Calculated properties

P vacancy in LiTlHPO3 (C2) was studied in HSE06, where its donor level (0/+1) above Ev equals 0.86 eV, its donor ionization energy (0/+1) equals 4.28 eV, its acceptor ionization energy (−1/0) equals 2.35 eV, its acceptor level (−1/0) below Ec equals 2.79 eV, its double acceptor level (−2/−1) above Ev equals 3.18 eV and its double acceptor level (−2/−1) below Ec equals 1.96 eV.
Ba on In's site in Ba2In2O5 (Ima2) (site 4b at 0.25 0.56 0.03) was studied in r2SCAN with HSE06 band edges (remark: further charges may be stable), where its acceptor ionization energy (−1/0) equals 0.92 eV and its acceptor level (−1/0) below Ec equals 1.27 eV.